We ran transition-state theory on r2SCAN+rVV10 on the reaction As(CH3)3(g) → As(CH3)2* + CH3* (dissociative adsorption; As(CH3)2 goes to the As atom and CH3 to the In atom) at two bonded surface atoms (bare In and bare As) on clean (110)-oriented InAs surface (1.57 nm² slab cell) (remark: this method missed its lab check on barriers; a lower path may exist) and found that its log10(rate/s⁻¹) per free site from the gas at 1 Torr, 400 °C is -8.8, its log10(rate/s⁻¹) per free site from the gas at 1 Torr, 550 °C is -6.8, its log10(rate/s⁻¹) per free site from the gas at 1 Torr, 700 °C is -5.3, its lg(k/s⁻¹), adsorbed state → TS, at 400 °C is -4.5, its lg(k/s⁻¹), adsorbed state → TS, at 550 °C is -1.2 and its lg(k/s⁻¹), adsorbed state → TS, at 700 °C is 1.1.

We ran transition-state theory on r2SCAN+rVV10 on the etch step Cl2(g) → Cl (held as an anion, near the surface but with no covalent bond to it) + Cl (on 1 Se) (Cl2 breaking its Cl-Cl bond) on monolayer WSe2 (periodic slab with a lateral area of 1.51 nm²) (remark: not checked against measurements) and found that its log10(r/s⁻¹) for barrier crossing per vacant site from the gas at 1 Torr and 25 °C is -13.0, its log10(r/s⁻¹) for barrier crossing per vacant site from the gas at 1 Torr and 250 °C is -6.2, its log10(r/s⁻¹) for barrier crossing per vacant site from the gas at 1 Torr and 600 °C is -2.5, its log₁₀[k(25 °C)/s⁻¹] for reaction from the adsorbed complex is -7.5, its log₁₀[k(250 °C)/s⁻¹] for reaction from the adsorbed complex is 1.0 and its log₁₀[k(600 °C)/s⁻¹] for reaction from the adsorbed complex is 5.5.

When the etch step (*GeH)(*Si)2Si(OH) + HBr(g) → (*GeH)(*Si)SiBr(OH) + *SiH (HBr breaking the Si-Si back bond) on Si$_{0.5}$Ge$_{0.5}$(100) with mixed Si-OH/Ge-H dimer termination, on alternate sides of the row (r(Si–O) 1.66 Å, r(Si–Si) 2.35 and 2.37 Å, r(Si–Ge) 2.47 Å in the initial state, 1.22 nm² cell) is calculated with transition-state theory on ωB97M-V//r2SCAN+rVV10 (remark: r2SCAN+rVV10 missed its lab check on barriers; a lower path may exist; one random arrangement of the alloy; other bonds change too), the log10(rate/s⁻¹) per free site, from the gas at 1 Torr and 25 °C is -14.9, the log10(rate/s⁻¹) per free site, from the gas at 1 Torr and 250 °C is -7.3, the log10(rate/s⁻¹) per free site, from the gas at 1 Torr and 600 °C is -3.2, the log10 of the rate coefficient in s⁻¹ for crossing the activation barrier from the adsorbed state, 25 °C is -10.6, the log10 of the rate coefficient in s⁻¹ for crossing the activation barrier from the adsorbed state, 250 °C is -0.6 and the log10 of the rate coefficient in s⁻¹ for crossing the activation barrier from the adsorbed state, 600 °C is 4.7.

When the reaction N2H4(g) → NH2* + NH2* (dissociative adsorption; NH2 goes to the Ga atom and NH2 to the N atom) at two bonded surface atoms (bare Ga and bare N) on clean (10-10)-oriented GaN surface (1.32 nm² slab cell) is calculated with transition-state theory on ωB97M-V//r2SCAN+rVV10 (remark: r2SCAN+rVV10 missed its lab check on barriers; its electronic state is in doubt), the log10(rate/s⁻¹) per free site from the gas at 1 Torr, 700 °C is -4.4, the log10(rate/s⁻¹) per free site from the gas at 1 Torr, 900 °C is -2.9, the log10(rate/s⁻¹) per free site from the gas at 1 Torr, 1100 °C is -1.8, the lg(k/s⁻¹), adsorbed state → TS, at 700 °C is -2.6, the lg(k/s⁻¹), adsorbed state → TS, at 900 °C is 0.6 and the lg(k/s⁻¹), adsorbed state → TS, at 1100 °C is 2.9.

We ran transition-state theory on ωB97M-V//r2SCAN+rVV10 on the ligand transfer F* + SiBr4 → Br* + SiFBr3, which hands Br to a top Zr atom (originally bonded to 6 F) on (100) surface of β-ZrF$_4$ (lateral cell area of 1.54 nm²) (remark: r2SCAN+rVV10 missed its lab check on barriers) and found that its log10(rate/s⁻¹) per free site, from the gas at 1 Torr and 150 °C is -3.8, its log10(rate/s⁻¹) per free site, from the gas at 1 Torr and 250 °C is -3.1, its log10(rate/s⁻¹) per free site, from the gas at 1 Torr and 350 °C is -2.7, its log10 of the rate coefficient in s⁻¹ for crossing the activation barrier from the adsorbed state, 150 °C is 2.3, its log10 of the rate coefficient in s⁻¹ for crossing the activation barrier from the adsorbed state, 250 °C is 4.1 and its log10 of the rate coefficient in s⁻¹ for crossing the activation barrier from the adsorbed state, 350 °C is 5.3.

When the reaction O-SnCl3* + H2O → O-SnCl2(OH)* + HCl (co-reactant's ligand exchange; following O-H* + SnCl4 → O-SnCl3* + HCl; the grafted Sn is bonded to one O and one OH of the surface) on wurtzite ZnO(0001) with a bridging hydroxyl coverage of 5.6 OH/nm² (1.08 nm² slab cell) is calculated with transition-state theory on ωB97M-V//r2SCAN+rVV10 (remark: r2SCAN+rVV10 missed its lab check on barriers; a higher saddle may lie on the way; the barrier may be largely the molecule's release from another site; the polar slab has an unscreened field; the products lie above the transition state; the saddle may be that of another motion), the log10(rate/s⁻¹) per free site from the gas at 1 Torr, 300 °C is -0.1, the log10(rate/s⁻¹) per free site from the gas at 1 Torr, 400 °C is 0.3, the lg(k/s⁻¹), adsorbed state → TS, at 100 °C is -6.0, the lg(k/s⁻¹), adsorbed state → TS, at 200 °C is -1.8, the lg(k/s⁻¹), adsorbed state → TS, at 300 °C is 1.0 and the lg(k/s⁻¹), adsorbed state → TS, at 400 °C is 2.9.

When the reaction SbH3(g) → SbH2* + H* (dissociative adsorption; SbH2 goes to the Ge adatom and H to the Ge rest atom) at an adatom and the nearest rest atom (bare Ge and bare Ge) on clean Ge(111)-2×2 with adatoms (1.66 nm² cell) is calculated with transition-state theory on RPBE//r2SCAN+rVV10 (remark: r2SCAN+rVV10 missed its lab check on barriers; a barrierless path may exist; a lower path may exist), the log10(rate/s⁻¹) per free site from the gas at 1 Torr, 300 °C is -1.9, the log10(rate/s⁻¹) per free site from the gas at 1 Torr, 400 °C is -1.3 and the log10(rate/s⁻¹) per free site from the gas at 1 Torr, 500 °C is -0.8.

When the ligand transfer F* + SiCl2(CH3)2 → Cl* + SiFCl(CH3)2, which hands Cl to a top Hf atom (originally bonded to 6 F) on amorphous HfOF$_2$ (a-HfOF$_2$) (lateral cell area of 1.39 nm²) is calculated with transition-state theory on r2SCAN+rVV10 (remark: this method missed its lab check on barriers; one site of one small amorphous model; the barrier may be largely the molecule's release from another site), the log10(rate/s⁻¹) per free site, from the gas at 1 Torr and 150 °C is -2.4, the log10(rate/s⁻¹) per free site, from the gas at 1 Torr and 250 °C is -1.9, the log10(rate/s⁻¹) per free site, from the gas at 1 Torr and 350 °C is -1.6, the log10 of the rate coefficient in s⁻¹ for crossing the activation barrier from the adsorbed state, 150 °C is 0.2, the log10 of the rate coefficient in s⁻¹ for crossing the activation barrier from the adsorbed state, 250 °C is 2.4 and the log10 of the rate coefficient in s⁻¹ for crossing the activation barrier from the adsorbed state, 350 °C is 4.0.

When the reaction NH3(g) + CH3* → NH2* + CH4(g) (exchange with a surface group; the molecule's H atom bonds to the surface group's C atom, and the rest of the molecule stays on the surface) at a surface Ga atom on otherwise clean GaN(10-10), with one Al atom in the nearest like top site that isn't bonded to the site (a neighbouring N bears H, 1.32 nm² cell) is calculated with transition-state theory on r2SCAN+rVV10 (remark: not checked against measurements), the log10(rate/s⁻¹) per free site from the gas at 1 Torr, 700 °C is 4.6, the log10(rate/s⁻¹) per free site from the gas at 1 Torr, 900 °C is 4.2, the log10(rate/s⁻¹) per free site from the gas at 1 Torr, 1100 °C is 4.0, the lg(k/s⁻¹), adsorbed state → TS, at 700 °C is 6.0, the lg(k/s⁻¹), adsorbed state → TS, at 900 °C is 7.3 and the lg(k/s⁻¹), adsorbed state → TS, at 1100 °C is 8.2.

When the reaction O-Zr(OtBu)3* + H2O → O-Zr(OH)(OtBu)2* + tBuOH (co-reactant's ligand exchange; following O-H* + Zr(OtBu)4 → O-Zr(OtBu)3* + tBuOH; the grafted Zr is bonded to two O of the surface) on monoclinic ZrO$_2$(-111) hydroxylated to 4.5 bridging OH/nm² (periodic cell with a 1.33 nm² cross section) is calculated with transition-state theory on HSE06-D3(BJ)//r2SCAN+rVV10 (remark: r2SCAN+rVV10 missed its lab check on barriers; a higher saddle may lie on the way; the barrier may be largely the molecule's release from another site), the log10(r/s⁻¹) per free site from the gas at 1 Torr and 300 °C is 2.0, the log10(r/s⁻¹) per free site from the gas at 1 Torr and 400 °C is 1.9, the log10(k$_f$/s⁻¹) at 100 °C starting from the adsorbed pre-reaction complex is -1.3, the log10(k$_f$/s⁻¹) at 200 °C starting from the adsorbed pre-reaction complex is 1.7, the log10(k$_f$/s⁻¹) at 300 °C starting from the adsorbed pre-reaction complex is 3.6 and the log10(k$_f$/s⁻¹) at 400 °C starting from the adsorbed pre-reaction complex is 5.0.

We ran transition-state theory on ωB97M-V//r2SCAN+rVV10 on the reaction Si2H6(g) → SiH3* + SiH3* (dissociative adsorption; SiH3 goes to the Ga atom and SiH3 to the As atom) at two bonded surface atoms (bare Ga and bare As) on clean GaAs(111)A-2×2 (1.66 nm² cell) (remark: r2SCAN+rVV10 missed its lab check on barriers) and found that its log10(rate/s⁻¹) per free site from the gas at 1 Torr, 400 °C is -8.4, its log10(rate/s⁻¹) per free site from the gas at 1 Torr, 550 °C is -6.6, its log10(rate/s⁻¹) per free site from the gas at 1 Torr, 700 °C is -5.3, its lg(k/s⁻¹), adsorbed state → TS, at 400 °C is -1.3, its lg(k/s⁻¹), adsorbed state → TS, at 550 °C is 1.1 and its lg(k/s⁻¹), adsorbed state → TS, at 700 °C is 2.7.

We ran transition-state theory on r2SCAN+rVV10 on the reaction OH* + N2H4 → NHNH2* + H2O (surface group's replacement) on hydroxylated anatase TiO2(001), with 4.7 terminal OH per nm² (1.28 nm² cell) (remark: not checked against measurements; a barrierless path may exist; the products lie above the transition state) and found that its log10(rate/s⁻¹) per free site from the gas at 1 Torr, 200 °C is 4.0, its log10(rate/s⁻¹) per free site from the gas at 1 Torr, 300 °C is 3.4, its log10(rate/s⁻¹) per free site from the gas at 1 Torr, 400 °C is 2.9, its lg(k/s⁻¹), adsorbed state → TS, at 100 °C is 4.0, its lg(k/s⁻¹), adsorbed state → TS, at 200 °C is 5.9 and its lg(k/s⁻¹), adsorbed state → TS, at 300 °C is 7.1.